Q: What does r²SCAN give for Ir3Ni5Si8 (space group Cm)?
A: The D(E) averaged from about 0.4 eV below to about 0.4 eV above EF is 0.215 states/eV per atom.

Q: What does HISS+SOC give for Sb on the Ti site (SbTi) in α-TiCr2 (25% Sb substitution)?
A: The D(E) averaged from about 0.4 eV below to about 0.4 eV above EF is 0.359 states/eV per atom.

Task: estimate the r²SCAN result for a neutral Ir monovacancy (VIr) in TiMnIrGe (space group F-43m, no. 216) (32-atom host supercell) (remark: doubtful).
Answer: net spin magnetization integrated over the cell 3 μB and largest single-site spin moment (m_max) 3.710 μB

Q: What does PBEsol give for a neutral S monovacancy (VS) (site 2 of 4) in Cd4HgS4Se (space group Cm, no. 8) (30-atom host supercell, chemical potentials taken from the elemental phases)?
A: The formation energy is 2.75 eV.

Q: What does r²SCAN+SOC give for the Pt3CuAl6(11-20) surface (space group P3m1, no. 156) (thickness t = 8.4 Å)?
A: The work function is 4.78 eV.

Task: estimate the r²SCAN+D3(BJ)-ATM result for the (001) surface of Sr2La2O5 (space group Cmce) (13.6 Å film).
Answer: IP 4.03 eV

Q: What does r²SCAN give for Nb substituting for Ta (site 1 of 2) in TiTaC (space group R3m) (1 in 8)?
A: The D(E) averaged from about 0.4 eV below to about 0.4 eV above EF is 0.608 states/eV per atom.

Task: estimate the BEEF-vdW result for the Al4P2AsSb(11-20) surface (space group P3m1, no. 156) (thickness t = 8.0 Å) (remark: doubtful: it includes the strain energy of another functional's geometry).
Answer: specific surface energy 0.62 J/m^2